Simulation summary

Sn_W defect in a free-standing 2H-WSe2 monolayer
functional: r2SCAN+rVV10 + spin-orbit coupling
remark: such values missed their lab check
transition level ε(+1/0) measured from the VBM: -0.09 eV
transition level ε(+1/0) measured down from the CBM: 1.51 eV
vacuum-aligned ε(+1/0): -5.18 eV
transition level ε(0/-1) measured from the VBM: 0.68 eV
transition level ε(0/-1) measured down from the CBM: 0.73 eV
vacuum-aligned ε(0/-1): -4.41 eV

interstitial O in amorphous In-Ga-Zn oxide (In:Ga:Zn = 1:3:6), at a site where it rests at charge 0 as a peroxide ion, with O bonded to Ga at 1.94 Å, Ga at 1.97 Å, Zn at 2.35 Å, and O bonded to Zn at 2.06 Å, Zn at 2.32 Å, Zn at 2.49 Å
functional: HSE06 (relaxed in HSE06)
remark: a learned potential made the glass; not checked against measurements, and a related check on crystals missed; one site in one model
transition level ε(0/-2) measured from the VBM: 0.94 eV

2H-molybdenum diselenide, aluminum substituting for molybdenum (AlMo)
functional: DD-RSH-CAM
remark: this method missed its lab check
transition level ε(0/-1) measured from the VBM: 0.51 eV
transition level ε(0/-1) measured down from the CBM: 0.87 eV
transition level ε(-1/-2) measured from the VBM: 0.92 eV
transition level ε(-1/-2) measured down from the CBM: 0.46 eV

monoclinic HfO2 (space group P21/c), Pd on Hf's site, net spin 1 μB at charge -1 and 0 μB at charge -2, in a metastable form at charge -1
functional: DD-r2SCAN
transition level ε(-1/-2) measured from the VBM: 2.45 eV
transition level ε(-1/-2) measured down from the CBM: 4.13 eV

3C-silicon carbide (space group F-43m, no. 216), vacancy on the silicon sublattice (VSi), total magnetic moment 0 μB for q = 0 and 1 μB for q = -1, metastable configuration at q = -1
functional: hybrid DFT (HSE06)
remark: the spin is unsure; may be a broken-symmetry spin state
transition level ε(0/-1) measured from the VBM: 1.59 eV
transition level ε(0/-1) measured down from the CBM: 0.63 eV

diamond (carbon), vacancy (VC), total spin moment of 3 μB in the -1 charge state and 2 μB in the -2 charge state
functional: hybrid DFT (HSE06)
transition level ε(-1/-2) measured from the VBM: 4.79 eV
transition level ε(-1/-2) measured down from the CBM: 0.51 eV

Cl on Te's site in free-standing monolayer GaTe
functional: hybrid DFT (HSE06)
remark: such values missed their lab check
transition level ε(+1/0) measured from the VBM: 1.42 eV
transition level ε(+1/0) measured down from the CBM: 0.76 eV
vacuum-aligned ε(+1/0): -4.31 eV
transition level ε(0/-1) measured from the VBM: 1.71 eV
transition level ε(0/-1) measured down from the CBM: 0.46 eV
vacuum-aligned ε(0/-1): -4.02 eV

corundum (aluminum oxide), interstitial oxygen (O_i), total spin moment of 0 μB in the 0 charge state and 1 μB in the -1 charge state
functional: HISS
remark: one charge is never the lowest (negative U); this method missed its lab check
transition level ε(0/-1) measured from the VBM: 5.42 eV
transition level ε(0/-1) measured down from the CBM: 4.03 eV